DFT results

DFT (LDA) predicts that CuBiN2 [I-42d] (remark: doubtful) has a Bi-site bond length averaged over the 4 nearest neighbours of 2.221 Å.
DFT-PBEsol gives ScGaAlN3 [P3m1] (+3.6% shear strain between [1-100] and [11-20]) a theoretical bandgap energy of 1.1 eV.
DFT-PBEsol gives ordered Zr0.5Ti0.5H [Pmmm, No. 47] ((010)-plane biaxial strain: +2%) a volume of 11 A^3/atom.
MACE-MPA-0 (machine-learned potential) gives NbNi4 [I4/m, No. 87] (remark: without LO-TO splitting) a highest Γ-point phonon frequency of 220 cm-1.
rSCAN gives Pb2ZrTiO6 [Pmm2] a theoretical Eg (direct) of 2.677 eV.
SevenNet-0 (machine-learned potential) gives Co5Pd [R32] (-3% uniaxial strain along [1-100], other dimensions held) an E_strained − E_unstrained of 8.195 meV per atom and a σ (uniaxial, tension positive) of -7.718 GPa.
PBE+D3(BJ) predicts that Mo3ReS5Se3 [P3m1, No. 156] ((0001)-plane biaxial strain: +0.8%) has a magnetization M of 0.0 μB/atom.
DFT-PBE predicts that Ti2GaAl [P4/mmm] (+2.25% biaxial strain in the (001) plane, other dimensions held) has a density of electronic states g(E) within roughly 0.2 eV on either side of the Fermi level of 0.861 states/eV per atom, an E_strained − E_unstrained of 11.27 meV per atom and a mean in-plane stress (negative in compression) of 5.387 GPa.
Experimentally, unstrained AlSb (F-43m) has an electron mass of 0.39 m_e (300 K). r2SCAN+SOC gives zinc-blende aluminium antimonide (+3% biaxial (111) strain at constant perpendicular cell length) a me* of 0.17 m_0.
MACE-MPA-0 (machine-learned potential) predicts that BaCaTi2O6 [Pmm2] (+3% uniaxial strain along [010]) has a volume of 13 A^3/atom.
DFT-PBEsol gives Ti5Mo2C3N4 [Cm, No. 8] ((001)-plane biaxial strain: +3%) a longest Ti–X distance (X = first-shell neighbor) of 2.209 Å and a strain perpendicular to the (001) plane of -1.901 %.
PBE+D4 gives NaLi2H3 [P-3m1, No. 164] (-1% uniaxial strain parallel to [11-20]) a one-third of the trace of the high-frequency dielectric tensor of 3.717.
DFT (LDA) predicts that ordered W0.5Mo0.5C [P63/mmc, No. 194] has a density of electronic states g(E) within roughly 0.2 eV on either side of the Fermi level of 0.288 states/eV per atom.
DFT-PBEsol predicts that Cu5FeSe6 [P3m1, No. 156] ((0001)-plane biaxial strain: +3%) has a magnetization M of 0.2 μB/atom.
DFT-PBE gives hexagonal diplatinum silicide (-3% uniaxial strain parallel to [1-100]) a density of electronic states g(E) within roughly 0.2 eV on either side of the Fermi level of 0.195 states/eV per atom.
DFT-PBEsol predicts that WTi3Si2Ge2 [Pm, No. 6] has a theoretical bandgap energy of 0.0 eV.
DFT-PBEsol predicts that a sheet of InGaS2 has a me* of 0.26 m_0.
MACE-MPA-0 (machine-learned potential) predicts that Au2In [P63/mmc, No. 194] has a volume of 20 A^3/atom.
rev-vdW-DF2 gives AlBP2 [C2/m] (at 2 GPa) a cell parameter a of 10.75 Å, a cell parameter along the b axis of 3.245 Å, a lattice parameter c of 7.180 Å, a ρ_calc of 2.888 g cm⁻³, an average distance from each atom to its closest neighbor of 1.993 Å and a shortest B nearest-neighbour distance of 1.922 Å.
SevenNet-l3i5 (machine-learned potential) gives Pd6InBBi [P-6, No. 174] a volume of 16 A^3/atom.
In the lab, SiC (P63mc) shows a C44 of 163 GPa (4H, 300 K). EDIP (force field) gives 4H-SiC [P63mc] (started as P63mc) an elastic stiffness coefficient c44 of 142.2 GPa.
PBE+D3(BJ) gives SbTaSe4 [P-6m2] (-2% biaxial strain in the (0001) plane) a density of electronic states g(E) within roughly 0.2 eV on either side of the Fermi level of 0.618 states/eV per atom, an E_strained − E_unstrained of 9.666 meV per atom and a mean in-plane stress (negative in compression) of -3.378 GPa.
DFT-PBEsol gives CdMg3Sn2O8 [Imm2, No. 44] ([010]–[100] shear strain: +2.25%) an average distance from each atom to its closest neighbor of 2.056 Å, a shortest O nearest-neighbour distance of 2.032 Å and a longest O–X distance (X = first-shell neighbor) of 2.178 Å.
When HfTiO4 (orthorhombic, Pbcn) is measured, the optical gap is 3.42 eV (film, as deposited, indirect allowed transition, XPS Hf:Ti 0.48:0.52, optical absorption). GW (G0W0@PBE) gives HfTiO4 [I41md] (+0.75% biaxial strain in the (001) plane) a theoretical bandgap energy of 3.9 eV.